Computed values

Calculations on a (110)-oriented surface of In2 O7 Si2 in C2/m, monoclinic (5.2 Å film) with PET-OMat-S (machine-learned potential) yield a surface energy of 0.84 J/m2.

Calculations on the (100) surface of PdNi5 in C2/m (12.4 Å film) with EAM (force field) yield a surface energy of 1.72 J/m2.